Computed values

TiRhAg2 in I4/mmm, at a pressure of 1.5 GPa | r2SCAN | change in volume -0.923 %
Nb3Se2Te4 in P3m1, at a pressure of 4 GPa | r2SCAN+rVV10 | change in volume -8.531 %
Sc2InAlN4 in P3m1, at a pressure of 4 GPa | r2SCAN (remark: doubtful: the cell's symmetry or starting geometry may have kept it from a lower structure) | change in volume -2.515 %
Mg2HgZnS4 in P3m1, at a pressure of 2 GPa | r2SCAN | change in volume -2.955 %
AuCuGa2O4 in P-6m2, at a pressure of 16 GPa | HSE06 | change in volume -7.728 %
β-SrCN2 in R-3m, at a pressure of 8 GPa | PBEsol | change in volume -10.07 %
ordered Ga0.25Al0.75N in P3m1, at a pressure of 20 GPa | r2SCAN | change in volume -7.845 %
rhombohedral WS2, at a pressure of 3 GPa | rev-vdW-DF2 | change in volume -5.209 %
Al3BP3Sb in P3m1, at a pressure of 6 GPa | PBEsol | change in volume -6.419 %
MgZn2O3 in I4/mmm, at 3 GPa | r2SCAN | change in volume -1.557 %
Ba2SH2 in P-3m1, at 6 GPa | r2SCAN | change in volume -12.31 %
InSn in P4/mmm, at a pressure of 4 GPa | PBEsol | change in volume -6.528 %
ordered Ga0.5Al0.5N in R-3m, at a pressure of 16 GPa | r2SCAN | change in volume -5.326 %
chalcopyrite ZnSiP2 in I-42d, at a pressure of 10 GPa | r2SCAN | change in volume -8.433 %
B6P in R-3m, at a pressure of 15 GPa | PBEsol | change in volume -6.294 %
InAl2P3 in P3m1, at 2 GPa | r2SCAN | change in volume -2.285 %